{"compound": "amorphous InGaZnO4", "system": "O atom (neighbours Ga at 1.96 Å (which has 4 O), Ga at 2.00 Å (4 O), Ga at 2.02 Å (5 O), In at 2.17 Å (5 O); 2.41 Å from the defect) at an O vacancy (charge +2; the missing O was bonded to 1 In, 2 Ga and 1 Zn; nearest metals In at 2.3 Å, Zn at 2.3 Å, Ga at 2.4 Å, Ga at 2.7 Å and Ga at 2.9 Å)", "method": "r²SCAN", "remark": "such values missed their lab check; a learned potential made the glass; includes a lasting rearrangement of the glass", "quadrupole coupling C_Q of ¹⁷O [MHz]": -2.95, "field-gradient asymmetry η": 0.07}
{"compound": "decomposition PF2* → PF* + F* over MnP-structured RhSi (011), Si termination, axes b < a < c", "method": "rev-vdW-DF2", "P-F distance in the transition state (breaking bond) [Å]": 1.81, "magnitude of the transition state's imaginary frequency (rigid slab) [cm-1]": 156, "net Bader charge on the adsorbate in the transition state [e]": -0.24, "zero-point correction to the forward barrier [eV]": -0.04}
{"compound": "bilayer of a-Al2O3 on top of a-In3GaZn2O8", "system": "O atom (bonded to 2 Al at 1.75 to 1.77 Å and 1 Ga at 2.17 Å; 4.9 Å from the defect's centre; 1.8 Å into the amorphous Al2O3 from the interface) at an O vacancy (charge 0; 2.8 Å into the amorphous In3GaZn2O8 from the interface) in a stack", "method": "HSE06 ΔSCF", "remark": "atoms' shifts narrowly missed their lab check; one small model of the interface; includes a wider rearrangement of the stack; includes this model's interface dipole", "core-level O 1s binding-energy shift (relative to the mean line inside the amorphous In3GaZn2O8 without the defect) [eV]": 0.81}
{"compound": "4H-silicon carbide", "space_group": "P63mc, no. 186", "system": "point defect Mn_Si, 4H polytype, charge +1, spin 1, on the hexagonal site of Si, about C3v symmetry, nucleus: C with 3 Si at 1.90 Å and 1 Mn at 1.92 Å, 1.92 Å from the atom with the most spin, mean of 4 alike", "method": "HSE06", "remark": "may be spin-contaminated", "isotropic ¹³C hyperfine coupling a [MHz]": -29.3, "axial ¹³C hyperfine coupling b (A∥ = a + 2b) [MHz]": -5.97, "net spin on the atom (in its Voronoi cell) [electrons]": -0.172, "net s spin on the atom (in its PAW sphere) [electrons]": -0.012, "net p spin on the atom (in its PAW sphere) [electrons]": -0.111}
{"compound": "CH2C(C)CC(CH)CH2 adsorbed on Ru(10-15)", "method": "rev-vdW-DF2", "remark": "this method missed its lab check", "formation energy (against CH4(g) and H2(g)) [eV]": 6.00}
{"compound": "bare (110) face of tungsten", "system": "reaction MoO2Cl2 → MoO2Cl* + Cl* at a full inhibitor layer of dichlorodimethylsilane (bound by SiMe2Cl2 → SiC2H6* + 2 Cl*; 2.0 per nm²), 1.48 nm² surface unit cell, gas-phase pressure of 10 Pa", "method": "transition-state theory on r2SCAN+rVV10", "remark": "not checked against measurements; the inhibitors move aside, over an unknown barrier; with estimated vibrations", "log10 of the net rate per site in s⁻¹, ignoring competing reactions (250 °C)": 4.2, "log10 of the net rate per site in s⁻¹, ignoring competing reactions (400 °C)": 4.1, "log10 of the net rate per site in s⁻¹, ignoring competing reactions (550 °C)": 3.9}
{"compound": "gas-phase ligand exchange MoCp2Cl2 + AlH3 → MoHCp2Cl + AlH2Cl", "method": "transition-state theory with Eckart tunneling on ωB97M-V//ωB97X-D3(BJ)", "remark": "not checked against measurements; overstated, as the saddle lies below the reactants", "log10 of the reaction probability per collision (100 °C, high-pressure limit)": -5.8, "log10 of the reaction probability per collision (200 °C, high-pressure limit)": -5.7, "log10 of the reaction probability per collision (300 °C, high-pressure limit)": -5.6, "log10 of the reaction probability per collision (400 °C, high-pressure limit)": -5.5}
{"compound": "clean (-111) surface of monoclinic ZrO2", "system": "ordered monolayer of the phosphonic acid C8H19O3P (R-PO(OH)2 → RPO3H* + H*, R = octyl, H* on a surface anion)", "method": "BEEF-vdW on rev-vdW-DF2 geometries", "remark": "not checked against measurements; a small difference, which magnifies errors; at one density or more, a proton has passed between the heads, so the equation gives their average form; at one density or more, protons moved, so the layer isn't quite the equation's product", "reaction energy per added molecule (on going from 2.25 to 4.51 per nm², negative if favourable) [eV]": -1.5}
{"compound": "gas-phase dissociation SiCl2(OSiMe3) → SiCl(OSiMe3) + Cl", "method": "ωB97M-V//ωB97X-D3(BJ)", "remark": "not checked against measurements", "bond dissociation energy at 0 K [eV]": 2.65}
{"compound": "wurtzite AlN containing 16.7 at.% gadolinium relative to total cations", "system": "(0001) epitaxial film, -2% biaxial strain, alloy modeled by one Al40Gd8N48 SQS", "method": "r²SCAN", "remark": "the same calculation in r2SCAN+rVV10 missed its lab check", "electromechanical coupling kt² [%]": 3.8}
{"compound": "CH3NCH2* → CH3NCH* + H* on Mo(111)", "method": "r2SCAN+rVV10//rev-vdW-DF2", "remark": "the same calculation in rev-vdW-DF2 missed its lab check", "activation barrier from the adsorbed reactant [eV]": 0.52, "energy of the transition state relative to the gas-phase reactant [eV]": -2.05}
{"compound": "diamond (carbon)", "system": "point defect Au_C, defect charge -1, spin moment 2 μ_B, phonon-electron scattering not included", "method": "HSE06 (partly with r2SCAN force constants) + T-matrix and Boltzmann transport", "remark": "the same calculation in r2SCAN missed its lab check on dopants that give free carriers; leaves out scattering by the defect's spin or reorientation; rough, as its spin state depends on the k-points", "threshold defect concentration (lowering the lattice thermal conductivity at 300 K by 10%) [cm⁻³]": 2.7e+17, "threshold defect concentration (lowering the lattice thermal conductivity at 300 K by 50%) [cm⁻³]": 8.3e+18}